Simulation summary

Crystal  Symmetry  Functional  Result
Pu1 Rb1 Rh1 S3  P2<sub>1</sub>/m  r2SCAN+rVV10  average atomic basin volume of rubidium from Bader analysis 27.1 Å^3; average atomic basin volume of rhodium from Bader analysis 17.7 Å^3; average atomic basin volume of plutonium from Bader analysis 19.3 Å^3; average atomic basin volume of sulfur from Bader analysis 28.9 Å^3
Au2 Cu1 Pd9  P4/mmm  r2SCAN  average atomic basin volume of palladium from Bader analysis 15.1 Å^3; average atomic basin volume of copper from Bader analysis 11.2 Å^3; average atomic basin volume of gold from Bader analysis 17.1 Å^3
YScPtZn  F-43m  r2SCAN  average atomic basin volume of yttrium from Bader analysis 14.8 Å^3; average atomic basin volume of scandium from Bader analysis 11.8 Å^3; average atomic basin volume of platinum from Bader analysis 31.4 Å^3; average atomic basin volume of zinc from Bader analysis 21.5 Å^3
Al1 Ga3 Mg3  C2/m  r2SCAN  average atomic basin volume of magnesium from Bader analysis 7.5 Å^3; average atomic basin volume of gallium from Bader analysis 33.1 Å^3; average atomic basin volume of aluminum from Bader analysis 13.8 Å^3